Simulation summary

| crystal | symmetry | functional | volume [Å³ per atom] |
|---|---|---|---|
| rhombohedral Ir3Sr2Ge | R-3m, no. 166 | r2SCAN | 19 |